Formula & Space group & System & Theory & Remark & Result \\
\hline
Al$_3$N$_2$P$_2$Y & No. 8 & - & GGA-PBE & - & hole effective mass (harmonic mean over directions) 0.531 m_e; alloy formation enthalpy from the Cm parent compounds YAl$_3$N$_4$ and YAl$_3$P$_4$ 44.08 meV per atom \\
Sn4S6TeSe & Cm & - & r²SCAN & - & hole effective mass (harmonic mean over directions) 0.782 m_e \\
Al$_3$Se$_5$TeTl$_3$ & No. 8 & - & r²SCAN+D3(BJ) & - & hole effective mass (harmonic mean over directions) 0.300 m_e \\
CaCo$_4$MgO$_8$ & No. 38 & - & PW91 & doubtful & hole effective mass (harmonic mean over directions) 4.173 m_e \\
BiSbTe$_3$ & No. 10 & sheet, 2 layers & PBE+D3 & - & hole effective mass (harmonic mean over directions) 0.353 m_e \\
3R-MoSe2 & R3m & sheet, 4 layers & r²SCAN+D3(BJ) & - & hole effective mass (harmonic mean over directions) 0.954 m_e \\
PbGe4C5 & R3m & - & r²SCAN+rVV10 & - & hole effective mass (harmonic mean over directions) 0.412 m_e \\
InO$_3$Sc & No. 155 & - & GGA-PBEsol & doubtful & hole effective mass (harmonic mean over directions) 1.380 m_e \\
Ge$_4$HfO$_{16}$Si$_2$Sn & No. 8 & - & GGA-PBE & - & hole effective mass (harmonic mean over directions) 1.573 m_e; alloy formation enthalpy from the Pm parent compounds SnGe$_2$SiO$_8$ and HfGe$_2$SiO$_8$ 2.860 meV per atom \\
AlGaInO$_6$Sc & No. 146 & - & LDA & doubtful & hole effective mass (harmonic mean over directions) 2.933 m_e \\
HfZrS4 & Pc & - & GGA-PBE & - & hole effective mass (harmonic mean over directions) 0.374 m_e \\
Pt$_2$S$_2$Se$_4$Sn & No. 5 & - & GGA-PBEsol & - & hole effective mass (harmonic mean over directions) 0.618 m_e \\
Hg2Zn3S5 & R3m & - & r²SCAN & - & hole effective mass (harmonic mean over directions) 0.393 m_e \\
BiSb3Se2TeS3 & Cm & - & PBE+D3(BJ) & doubtful: the gap is so narrow that the bands may be inverted & hole effective mass (harmonic mean over directions) 0.501 m_e \\
CdMnBr4 & - & sheet & GGA-PBEsol & doubtful & hole effective mass (harmonic mean over directions) 0.914 m_e \\
GaInSe$_2$ & No. 164 & sheet, 1 layer & PBEsol+D3(BJ) & - & hole effective mass (harmonic mean over directions) 3.167 m_e \\